According to GGA-PBEsol, the point defect Mn_Zn in wurtzite zinc(II) oxide in P6_3mc, No. 186 (neutral, 5 unpaired electrons) has an on-site force constant of Mn (softest direction) of 9.2 eV/Å², an on-site force constant of Mn (intermediate direction) of 9.7 eV/Å² and an on-site force constant of Mn (stiffest direction) of 9.7 eV/Å².